CaThB₄C₄ (P4/mnc, No. 128)
functional: r²SCAN
ΔHf: -0.45 eV per atom

YScO3 (Pnma)
functional: r²SCAN
ΔHf: -3.85 eV per atom